the reaction Mo(PhEt)2* → Mo(PhEt)* + PhEt* on Mo(110) precovered with 9.1 CO per nm², 1.75 nm² cell, PhEt: ethylbenzene by harmonic transition-state theory on rev-vdW-DF2 (remark: this method missed its lab check on clean surfaces' barriers; includes a transfer of charge that depends on the cell, and is probably overstated; the path may rise further; only an estimate, as no saddle converged; may be too fast, as any rise to the separated fragments isn't counted) => log10 k<sub>f</sub>(200 °C) in s⁻¹ 2.2, log10 k<sub>f</sub>(300 °C) in s⁻¹ 3.7, log10 k<sub>f</sub>(400 °C) in s⁻¹ 4.8
surface reaction CH<sub>2</sub>CH(CH<sub>2</sub>)O(ads) + O(ads) → CH<sub>2</sub>CH(CH)O(ads) + OH(ads) on Ir(100) by harmonic transition-state theory on RPBE//rev-vdW-DF2 => common logarithm of the rate constant of the forward reaction in s⁻¹ per site, at 200 °C and unit coverages 3.2, common logarithm of the rate constant of the forward reaction in s⁻¹ per site, at 300 °C and unit coverages 4.9, common logarithm of the rate constant of the forward reaction in s⁻¹ per site, at 400 °C and unit coverages 6.1, log10 of the reverse rate coefficient in s⁻¹ per surface site at 300 °C, for unit coverages of the reacting species 4.4
the reaction Rh(C2H4)2(Cp)* → Rh(C2H4)2* + (Cp)* on Rh(111) precovered with 5.1 H per nm², 1.57 nm² cell by harmonic transition-state theory on optB88-vdW//rev-vdW-DF2 (remark: the same calculation in rev-vdW-DF2 missed its lab check on clean surfaces' barriers; the path may rise further; only an estimate, as no saddle converged; may be too fast, as any rise to the separated fragments isn't counted) => log10 k<sub>f</sub>(200 °C) in s⁻¹ 6.1, log10 k<sub>f</sub>(300 °C) in s⁻¹ 7.2, log10 k<sub>f</sub>(400 °C) in s⁻¹ 8.0
reaction Al(N(CH3)2)(Cp)* → Al(Cp)* + N(CH3)2* on Al/Cu-terminated θ-CuAl2(101) by harmonic transition-state theory on r2SCAN+rVV10//rev-vdW-DF2 (remark: the same calculation in rev-vdW-DF2 missed its lab check on barriers) => log10 k<sub>f</sub>(200 °C) in s⁻¹ 9.0, log10 k<sub>f</sub>(300 °C) in s⁻¹ 9.7, log10 k<sub>f</sub>(400 °C) in s⁻¹ 10.2, log10 of the reverse rate coefficient in s⁻¹ per surface site at 300 °C, for unit coverages of the reacting species 9.9
CH<sub>3</sub>CH<sub>2</sub>OH* → CH<sub>3</sub>CHOH* + H* on Ru(0001) precovered with 1.3 hfac nm⁻², 1.59 nm² cell, hfac: hexafluoroacetylacetonate by harmonic transition-state theory on r2SCAN+rVV10//rev-vdW-DF2 (remark: the same calculation in rev-vdW-DF2 missed its lab check on clean surfaces' barriers) => log10 k<sub>f</sub>(200 °C) in s⁻¹ 5.2, log10 k<sub>f</sub>(300 °C) in s⁻¹ 6.5, log10 k<sub>f</sub>(400 °C) in s⁻¹ 7.4, log10 of the reverse rate coefficient in s⁻¹ per surface site at 300 °C, for unit coverages of the reacting species 5.8